Calculated properties

Q: What does rev-vdW-DF2 on r²SCAN+rVV10 geometries give for isolated calcium atom on a free-standing hexagonal BN monolayer with a divacancy (remark: not checked against measurements; leaving the opening costs more)?
A: The energy barrier for passing through the monolayer from the landing site is 2.24 eV.

Q: What does RPBE on r²SCAN+rVV10 geometries give for one W atom on free-standing pristine monolayer 1H-MoS2, at 2% biaxial tension (remark: not checked against measurements)?
A: The energy barrier for passing through the monolayer from the landing site is 1.93 eV.

Task: estimate the HSE06+rVV10 on r²SCAN+rVV10 geometries result for one tantalum atom on an unsupported, defect-free monolayer of 1T-SnS₂ (remark: not checked against measurements; may not be converged; a trap on the path costs more to leave).
Answer: energy barrier for passing through the monolayer from the landing site 1.92 eV

Task: estimate the HSE06+rVV10 on r²SCAN+rVV10 geometries result for one Cr atom on free-standing graphene with a divacancy whose 4 rim atoms are replaced by O (remark: not checked against measurements; may not be converged; assumes that the spin changes freely; leaving the opening costs more).
Answer: energy barrier for passing through the monolayer from the landing site 0.13 eV and penetration barrier through the sheet from the most stable site 0.72 eV

Task: estimate the RPBE on r²SCAN+rVV10 geometries result for single Pb adatom on a free-standing pristine 1H-WSe₂ monolayer (remark: not checked against measurements; assumes that the spin changes freely).
Answer: energy barrier for passing through the monolayer from the landing site 6.76 eV

Q: What does HSE06+rVV10 on r²SCAN+rVV10 geometries give for one Ru atom on free-standing monolayer 1H-WS2 with two S vacancies, one in each face and as close as they can be (remark: not checked against measurements; the saddle is unconfirmed)?
A: The energy barrier for passing through the monolayer from the landing site is 3.62 eV.

Task: estimate the r²SCAN+rVV10 result for one Cr atom on freestanding single-layer h-BN with an isolated B monovacancy (remark: not checked against measurements; leaving the opening costs more).
Answer: energy barrier for passing through the monolayer from the landing site 1.65 eV

Q: What does HSE06+rVV10 on r²SCAN+rVV10 geometries give for a lone Nb atom on a free-standing graphene membrane with a divacancy, 4 of its perimeter carbon atoms being replaced by N (remark: not checked against measurements; leaving the opening costs more)?
A: The energy barrier for passing through the monolayer from the landing site is 0.86 eV.

Q: What does HSE06+rVV10 on r²SCAN+rVV10 geometries give for one ruthenium atom on an unsupported, defect-free monolayer of 1T-HfSe₂ (remark: not checked against measurements; assumes that the spin changes freely)?
A: The energy barrier for passing through the monolayer from the landing site is 1.94 eV.